At the HSE06 ΔSCF on r²SCAN+rVV10 geometries level, a C atom (bonded to 3 H and C) of intact adsorbed Pt(MeCp)Me3 on hydroxyl-covered monoclinic ZrO2(-111) with a bridging OH density of 4.5 × 10¹⁴ cm⁻² (areal coverage of 0.75 per square nanometer) (remark: not checked against measurements) shows a core-level C 1s binding-energy shift (relative to C bonded to 3 H and C in gaseous Pt(MeCp)Me3) of -0.84 eV. At the binary-encounter-Bethe (BEB) theory on G0W0 levels//ωB97X-D3(BJ) level, gaseous Rh(PH3) (name: (phosphine)rhodium) (remark: not checked against measurements) shows a Maxwellian EII rate coefficient at kT_e = 2 eV of 1.6e-15 m³/s, a Maxwellian EII rate coefficient at kT_e = 3 eV of 8.2e-15 m³/s, a Maxwellian EII rate coefficient at kT_e = 5 eV of 3.5e-14 m³/s and a Maxwellian EII rate coefficient at kT_e = 10 eV of 1.3e-13 m³/s. According to r²SCAN with semicore states, a Ga atom (bonded to 5 O at 1.85 to 2.03 Å) in amorphous In-Ga mixed oxide with a molar In-to-Ga ratio of 2:1 (quenched, defect-free, sample ID 6) (remark: such values missed their lab check; a learned potential made the glass) has a gallium-71 quadrupolar coupling C_Q of 10.2 MHz. At the RPBE ΔSCF on r²SCAN+rVV10 geometries level, a surface Ta atom (bonded to H and 10 Ta, and to Si of the adsorbate; 0.1 Å above the adsorbate-free surface's top heavy atom; Ta-Ta 2.85 to 3.37 Å, Ta-adsorbate Si 2.93 Å; one of 2 alike) beside reacted Si2H6 (split into H2Si2 (on Ta) and 4 × H (on Ta)) on clean Ta(110) (areal coverage of 0.81 per square nanometer) (remark: its lab check passed, but had no case like this; other products may be lower) shows a Ta 4f7/2 binding energy (referenced to the Fermi level, calibrated to one measured line) of 22.12 eV and a Ta 4f7/2 core-level shift with respect to the substrate line of 0.55 eV. According to rev-vdW-DF2, a 5-layer stack of WS2 in AbA BcB CbC BaB AbA stacking (sites lettered from the bottom, anions in capitals) (remark: not checked against measurements; this method probably binds layers somewhat too strongly) has an interlayer binding energy per interface of 22.71 meV Å⁻². According to r²SCAN+rVV10, a surface Hf atom (bonded to 5 O and N, and to O of the adsorbate; 1.2 Å below the adsorbate-free surface's top heavy atom) beside reacted hexafluoroacetylacetone (enol) (split into C5HF6O2 (on Hf) and H (on O)) on aminated (001)-oriented monoclinic HfO2 with surface densities of 3.8 nm⁻² for bridging NH2 and 3.8 nm⁻² for bridging OH (areal coverage of 0.95 per square nanometer) (remark: the surface is metastable, as it has a lower form; other products may be lower) has a minimum bond distance r_min(Hf–O) of 2.07 Å, a Hf-O bond length (max) of 2.26 Å, a d(Hf–N) of 2.21 Å and a surface–adsorbate Hf–O bond length of 2.28 Å. At the PBEsol on HSE06 geometries level, an Al atom occupying a Hf lattice site paired with a La atom occupying a Hf lattice site (AlHf–LaHf) in HZO (HfZrO4) (Pc, no. 7) (ferroelectric orthorhombic phase with alternating (001) planes of Hf and Zr, q = -1, S = 1/2, near-C1 symmetry) (remark: this charge is never the stable one) shows a N↑ − N↓ summed over all Al atoms of -0.01 electrons, a N↑ − N↓ summed over all Hf atoms of 0.00 electrons, a N↑ − N↓ summed over all La atoms of 0.01 electrons, a N↑ − N↓ summed over all O atoms of 1.00 electrons and a N↑ − N↓ summed over all Zr atoms of -0.01 electrons. According to transition-state theory on RPBE with PBEsol's prefactor, an isolated Ta adatom on Zr(0001) (remark: the same calculation in r2SCAN+rVV10 missed its lab check on barriers; the program warned about an electronic state; the slab's magnetism may be an artefact; the prefactor is assumed, and may be tenfold off) has an atomic exchange rate per path, adatom with surface atom, at 25 °C of 0.46 s⁻¹, an atomic exchange rate per path, adatom with surface atom, at 100 °C of 140 s⁻¹, an atomic exchange rate per path, adatom with surface atom, at 250 °C of 100000 s⁻¹ and an atomic exchange rate per path, adatom with surface atom, at 400 °C of 3.8e+06 s⁻¹. According to DFT-PBEsol, antisite disorder in Al3Zr (Pm-3m) (long-range order parameter 0.00, where 1 is ordered and 0 random) (remark: the lattice partly rebuilt itself on relaxing; a cell changed shape, which a film might not allow) has a typical nearest-neighbour Zr–Zr separation of 3.07 Å, a typical interatomic distance from zirconium to the closest aluminum atom of 2.80 Å and a typical nearest-neighbour Al–Al separation of 2.69 Å. At the r²SCAN ΔSCF on r²SCAN+rVV10 geometries level, an O atom (bonded to S, and to Si of the surface; one of 2 alike) of intact adsorbed SO2 on bare NiSi(010), in the setting Pnma, whose b is the shortest axis (coverage 0.89 per nm²) (remark: its lab check passed, but had no case like this; the thin slab distorts; the surface is metastable, as it has a lower form) shows an O 1s binding energy (referenced to the Fermi level, calibrated to one measured line) of 531.63 eV. According to r²SCAN with half a core hole, the O atom (of those within 4 Å) whose 1s level changes most at an O vacancy (charge +2) in amorphous 3:1:2 indium-gallium-zinc oxide (remark: such values missed their lab check; a learned potential made the glass; some sites aren't minima in HSE06; some sites include a lasting rearrangement of the glass) has a change in centroid energy of an atom's O K-edge absorption on introducing the defect, average of 29 sites of -0.10 eV, a minimum signed shift among 29 sites of the O K-edge NEXAFS centroid from that of the same atom in the defect-free cell of -0.85 eV, an O K-edge absorption centroid shift relative to the same atom without the defect, maximum over 29 sites of 0.58 eV, a spread (1 s.d.) of the shift in the centre of gravity of the O K-edge absorption among 29 sites of 0.28 eV, an O K-edge XAS centroid shift versus the same atom in the defect-free cell, averaged over 6 sites with 2 In, 1 Ga and 1 Zn neighbours of -0.22 eV and an average shift in the center of gravity of the O K-edge absorption relative to the same atom without the defect (5 sites with 2 In and 2 Zn nearest neighbors) of -0.07 eV. At the HSE06 ΔSCF on HSE06+D3(BJ) geometries level, a Mo atom (bonded to 5 S at 2.36 to 2.40 Å and 1 Cl at 2.81 Å; bonded to the added Cl; 3.0 Å into the monolayer MoS2 from the other interface) at Cl on S's site with added H (charge 0; spin moment 2 μB; 0.5 Å into the monolayer MoS2 from the interface) in a stack of amorphous HfO2/monolayer MoS2 stack (remark: atoms' shifts narrowly missed their lab check; one small model of the interface; the mean of any spin-split line) shows a Mo 3d CLS vs. the same atom with the defect absent of -0.76 eV. At the DFT-PBEsol level, the band of the bend of OH bonded to Ga and In (mixed with the bend of OH bonded to two Zn; the lower in wavenumber of 2 such; one mode per cell) at the reacting site before the step O-H* + HfCl4 → O-HfCl3* + HCl on amorphous InGaZnO4 with 6.9 OH per nm² (1.2 nm² cell) (remark: such values missed their lab check in r2SCAN+rVV10; one small patch, and a learned potential made the glass) shows a vibrational frequency in the harmonic approximation of 837 cm-1. At the DFT (r2SCAN) level, an In atom (bonded to 4 O; 3.81 Å from the defect) at an O vacancy holding one H (charge -1; as H on metal; the missing O was bonded to 3 Ga; nearest metals Ga at 1.5 Å, Ga at 2.1 Å, Ga at 2.4 Å, Ga at 3.7 Å and Ga at 3.8 Å) in amorphous 1:4:1 indium-gallium-zinc oxide (remark: such values missed their lab check, which had only other elements; a learned potential made the glass; metals trap two of the electrons, and in HSE06 such forms are almost never as stable as charge +1) shows a quadrupole coupling constant C_Q of ¹¹⁵In of 166 MHz and an EFG tensor asymmetry of 0.75. At the PBEsol on r²SCAN geometries level, Sn on Al's site in Mo3Al (Pm-3n) (rich limits set by the pure elements or spontaneous vacancies, ignoring other compounds) (remark: not checked against measurements) shows a dissolution energy of Sn from bulk Sn (Mo-rich) of 0.12 eV and a dissolution energy of Sn from bulk Sn (Al-rich) of 1.08 eV. At the DD-PBE0 on HSE06 geometries level, a vanadium atom occupying a La lattice site in hexagonal lanthanum oxide (P-3m1, no. 164) (charge state +1, total spin 1/2, point group approx. Cs) shows a N↑ − N↓ summed over all La atoms of 0.01 electrons, a N↑ − N↓ summed over all O atoms of 0.05 electrons and a N↑ − N↓ summed over all V atoms of 0.94 electrons. According to r²SCAN on HSE06 geometries, B on Si's site next to C on Si's site in 4H-SiC (P63mc) (4H polytype, charge 0, spin 1/2, on the quasi-cubic site of Si and the quasi-cubic site of Si, about C1 symmetry, nucleus: C with 1 C at 1.57 Å and 2 Si at 1.90 to 1.92 Å, with the most spin) has an atomic spin population (Voronoi partitioning) of 0.667 electrons. At the DFT (r2SCAN) level, an In atom (bonded to 7 O; 3.69 Å from the defect) at an O vacancy holding one H (charge +1; as H on metal; the missing O was bonded to 1 In and 2 Ga; nearest metals Ga at 1.7 Å, Ga at 2.2 Å, In at 2.3 Å, In at 3.0 Å and Zn at 3.4 Å) in amorphous 2:1:1 indium-gallium-zinc oxide (remark: not checked against measurements; a learned potential made the glass; without the cell's charged background, about 0.2 eV higher per unit of positive charge; with the core hole its sign may differ) shows an In 1s binding energy shift in the initial-state approximation, relative to the In mean in the pristine film of 0.13 eV and an In 1s BE shift (initial state only, same atom, defective minus pristine) of -0.01 eV. According to DFT (LDA), MoS2 (6L, AbA-BcB-AbA-BcB-CaC-AbA) (stacking order: bottom → top, anions: uppercase) (remark: not checked against measurements) has a Δz between the facing atomic planes of layers 1 and 2 (bottom layer = 1) of 2.888 Å, a Δz between the facing atomic planes of layers 2 and 3 (bottom layer = 1) of 2.899 Å, a Δz between the facing atomic planes of layers 3 and 4 (bottom layer = 1) of 2.901 Å, a Δz between the facing atomic planes of layers 4 and 5 (bottom layer = 1) of 2.897 Å and a Δz between the facing atomic planes of layers 5 and 6 (bottom layer = 1) of 2.888 Å. At the HSE06 on r²SCAN geometries level, an O atom (bonded to 2 In and 1 Zn; 3.57 Å from the defect) at an O vacancy holding one H (charge -1; as H on metal; the missing O was bonded to 1 In, 2 Ga and 1 Zn; nearest metals Ga at 1.8 Å, Ga at 2.2 Å, In at 2.5 Å, Ga at 3.0 Å and Zn at 3.2 Å) in amorphous In-Ga-Zn oxide (In:Ga:Zn = 3:2:1) (remark: such values missed their lab check; a learned potential made the glass; it may ionize in a larger cell; metals trap two of the electrons, and in HSE06 such forms are almost never as stable as charge +1; includes a lasting rearrangement of the glass) shows an electric quadrupole coupling constant C_Q of the O-17 nucleus of 5.02 MHz. At the r²SCAN-D4/SMD//B3LYP-D4 level, the reaction of the HF2⁻ anion with Si(OSiH3)(OH)2–OSiH3 (model compound for SiO2) that cleaves the Si–O linkage in water (plus 2 explicit H2O, etchant conc. 1 M, proceeding associatively) (remark: this method missed its lab check) shows a free energy of the pre-reaction complex with respect to the isolated reactants at 25 °C of 3.9 kJ/mol, a Gibbs free energy change at 25 °C from the separated reactants to transition state 1 (Si-F bond-forming step) of 45.2 kJ/mol, a ΔG of the first intermediate (adduct) vs. separated reactants at 25 °C of 28.4 kJ/mol, a free energy of intermediate 2 (an adduct) with respect to the isolated reactants at 25 °C of 30.1 kJ/mol, a ΔG‡ for Si-O bond cleavage via TS3 measured from the separated reactants at 25 °C of 33.1 kJ/mol and a free energy of the product complex with respect to the isolated reactants at 25 °C of 3.7 kJ/mol. According to r²SCAN-D4/SMD//B3LYP-D4, germanium-silicon bond oxidation by an aqueous etchant of H2O2 plus NH3 in the Ge(SiH3)2(OH)-SiH3 cluster used to model SiGe (3 additional explicit solvent waters, etchant standard state 1 mol/L, etchant pieces together from the start, non-lowest alternative, multistep oxidation) (remark: this method missed its lab check; the vibrations don't confirm a saddle; ωB97M-V's barriers for Ge and SiGe are far above those from measured etch rates) has a free energy of activation ΔG_act (25 °C, max. rise from reactants or any prior minimum) of 37.7 kJ/mol. At the hybrid DFT (HSE06) level, substitutional In on an Hf site near the amorphous HfO2/amorphous In3GaZn2O8 interface (interface 1, depth 0.0 Å into a-In3GaZn2O8, 6 oxygen neighbors) (remark: one site in one model; shallow levels aren't counted) shows a stable charge state at the VBM of amorphous In3GaZn2O8 of 1 e and a stable charge state at the CBM of amorphous In3GaZn2O8 of -1 e. According to rev-vdW-DF2//r²SCAN+rVV10, the etch reaction CuCl(s) + Hdmae(g) → Cu(dmae)(g) + HCl(g) (dmae = 2-dimethylaminoethoxide) of periodic bulk crystal of CuCl (F-43m) (remark: only r2SCAN+rVV10 has a lab check's verdict) has a total reaction energy per atom removed of 2.98 eV.